When InZn2Ca2 (Immm) is calculated with DFT-r2SCAN, the magnitude of CQ(Zn) is 6.33 MHz, the max. NQR freq. (Zn) is 1.77 MHz, the Vzz(In) is 5.27 ×10²¹ V/m², the EFG asymmetry parameter η at the In site is 0.13, the magnitude of CQ(In) is 98.5 MHz and the max. NQR freq. (In) is 16.4 MHz. We ran DFT-r2SCAN on ScY2Li3S6 (C2/m) and found that its nearest-neighbour bond length d(Sc–S) is 2.61 angstrom, its nearest-neighbour bond length d(Li–S) is 2.63 angstrom and its nearest-neighbour bond length d(Y–S) is 2.72 angstrom. When K5AuO2I2 (Pbam) is calculated with r2SCAN+rVV10, the electron effective mass is 0.78 m0. We ran DFT-r2SCAN on TiP4O12 (C2/c) and found that its band gap pressure coefficient is 51.1 meV/GPa, its computed slope of Eg versus the natural logarithm of volume is -1.34 eV, its computed logarithmic volume derivative of the minimum direct bandgap is -1.50 eV and its incompressibility K is 26.3 GPa. We ran r2SCAN+rVV10 on Bi4InSr (Cmcm) and found that its plasma frequency is 4.39 eV, its rms band velocity at the Fermi level is 6.20 ×10⁵ m/s, its resistivity–mean free path product (ρλ) is 18.0 ×10⁻¹⁶ Ω m², its min. plasma freq. is 3.82 eV, its max. plasma freq. is 4.66 eV and its figure of merit ρλ along the optimal transport axis is 15.7 ×10⁻¹⁶ Ω m². When Ir3RuLa2Sb4 (P-4m2) is calculated with DFT-r2SCAN, the electron occupation of the 5d subshell per lanthanum atom is 2.2, the centre of gravity of the occupied La 5d states with respect to the Fermi energy is -2.65 eV, the electron occupation of the 4f subshell per lanthanum atom is 0.2, the centre of gravity of the occupied La 4f states with respect to the Fermi energy is -1.87 eV, the electron occupation of the 4d subshell per ruthenium atom is 7.6 and the centre of gravity of the occupied Ru 4d states with respect to the Fermi energy is -2.24 eV. We ran r2SCAN+rVV10 on Bi3Ba6O (Cmc2_1) and found that its computed energy gap is 0.00 eV. We ran r2SCAN+rVV10 on C14H12O2 (P-1) and found that its average volume per atom is 9.5 Å^3/atom. We ran DFT-r2SCAN on GaIn15Mg4 (P4/mmm) and found that its g(EF) is 0.39 per eV per atom. We ran DFT-r2SCAN on CsCl-type RuYb and found that its largest sphere-integrated spin magnetic moment is 0.64 μ_B. When TaPd6Al (P4/mmm) is calculated with DFT-r2SCAN, the rigidity modulus is 92.8 GPa, the elastic modulus (E) is 241 GPa, the Poisson's ratio is 0.30, the density is 11.8 g/cm^3, the incompressibility K is 202 GPa and the universal elastic anisotropy (AU) is 0.35. When Ti4NaO8 (P-1) is calculated with r2SCAN+U, the electron DOS effective mass is 8.7 m0, the CB effective density of states at 300 K is 6.4e+20 per cm³, the splitting between the lowest CB and the next like-spin CB is 0.00 eV, the energy distance to the bottom of the conduction band of opposite spin is 0.05 eV, the mh* is 7.2 m0 and the hole DOS mass mdh is 5.9 m0. We ran DFT-r2SCAN on FeMn3N (Pm-3m) and found that its imaginary dielectric function ε2 (interband only) at 3 eV is 13 and its imaginary dielectric function ε2 (interband only) at 5 eV is 7.1. We ran DFT-r2SCAN on BaSc(AsO4)2 (C2/m) and found that its average volume per atom is 16.0 Å^3/atom. When Ga4IrRh3 (P4/mmm) is calculated with DFT-r2SCAN, the average Bader volume per Rh atom is 16.1 Å³, the average Bader volume per Ir atom is 18.5 Å³ and the average Bader volume per Ga atom is 10.5 Å³. We ran DFT-r2SCAN on Mg2RhIn (I-4m2) and found that its average volume per atom is 17.5 Å^3/atom. When Pb2UO11Te3 (P2_1/c) is calculated with DFT-r2SCAN, the electron occupation of the 5f subshell per uranium atom is 2.5, the centroid of the occupied U 5f PDOS (E_VBM = 0) is -2.18 eV, the electron occupation of the 5s subshell per tellurium atom is 1.4, the centroid of the occupied Te 5s PDOS (E_VBM = 0) is -7.92 eV, the electron occupation of the 5p subshell per tellurium atom is 1.9 and the centroid of the occupied Te 5p PDOS (E_VBM = 0) is -3.94 eV. We ran DFT-r2SCAN on FeMnCrSb (F-43m) and found that its perceptual lightness L* is 73, its color coordinate a* is 5, its b* value is -4 and its CIELAB chroma is 7. We ran r2SCAN shifted to the HSE06 gap + spin-orbit coupling on ZnIn2Te4 (I-4) and found that its computed offset of the absorption onset above the band gap is 0.00 eV, its direct absorption edge (α = 10 μm⁻¹) is 2.35 eV, its α_dir(589 nm) is 5.1 per μm and its maximum theoretical PV efficiency for a 0.5-micrometer-thick absorber (direct absorption only) is 28.0 %. When Hf2V3Ga (R-3m) is calculated with DFT-r2SCAN, the magnetic moment is 0.23 μ_B/atom. When Ca5Ge2As6 (Pbam) is calculated with DFT-r2SCAN, the C11 is 75.8 GPa, the C12 is 45.3 GPa, the C13 is 17.5 GPa, the C22 is 80.6 GPa, the C23 is 29.7 GPa and the C33 is 111 GPa. We ran DFT-r2SCAN on Ti6C2ON3 (C2/m) and found that its bulk modulus K is 267 GPa. We ran DFT-r2SCAN on AlZnSc (Imma) and found that its R at λ = 450 nm is 46 %, its R at λ = 550 nm is 51 %, its R at λ = 633 nm is 54 % and its R at λ = 650 nm is 55 %. When RaVN2 (Cmce) is calculated with DFT-HSE06, the computed energy gap is 1.17 eV. We ran r2SCAN+rVV10 on SbAs (R3m) and found that its magnitude of CQ(As) is 24.9 MHz and its max. NQR freq. (As) is 12.4 MHz. We ran DFT-r2SCAN on PaInBa2O6 (Fm-3m) and found that its electron occupation of the 6d subshell per protactinium atom is 1.8, its centroid of the occupied Pa 6d PDOS (E_VBM = 0) is -2.88 eV, its electron occupation of the 5f subshell per protactinium atom is 1.6, its centroid of the occupied Pa 5f PDOS (E_VBM = 0) is -1.74 eV, its electron occupation of the 2p subshell per oxygen atom is 4.9 and its centroid of the occupied O 2p PDOS (E_VBM = 0) is -1.84 eV. When InPd2Sb (P2_1/c) is calculated with DFT-r2SCAN, the resistivity × MFP, worst axis is 23.8 ×10⁻¹⁶ Ω m². We ran DFT-r2SCAN on CuMgP (P6_3mc) and found that its band gap pressure coefficient is 26.5 meV/GPa, its computed slope of Eg versus the natural logarithm of volume is -2.48 eV, its computed logarithmic volume derivative of the minimum direct bandgap is -6.00 eV and its incompressibility K is 93.5 GPa. We ran r2SCAN+U on Co2AcO6 (C2/m) and found that its nearest-neighbour bond length d(Co–O) is 1.82 angstrom and its nearest-neighbour bond length d(Ac–O) is 2.50 angstrom. We ran r2SCAN + spin-orbit coupling on Y2Zr2O7 (yttrium zirconate) (C2/m) and found that its SOC-induced valence-band spin splitting is 0.00 meV, its linear spin-splitting coefficient for holes is 0.00 eV Å, its spin splitting ΔCB is 0.00 meV and its conduction-band spin-splitting constant α is 0.00 eV Å. We ran r2SCAN+rVV10 on C12H8N2O9P2VZn2 (P-1) and found that its formation enthalpy is -0.90 eV atom⁻¹. When AgYTeSe (Cmm2) is calculated with r2SCAN+rVV10, the electron DOS effective mass is 0.64 m0, the CB effective density of states at 300 K is 1.3e+19 per cm³, the energy separation between the two lowest conduction bands is 0.55 eV, the mh* is 0.49 m0, the hole DOS mass mdh is 0.50 m0 and the Nv at 300 K is 8.8e+18 per cm³.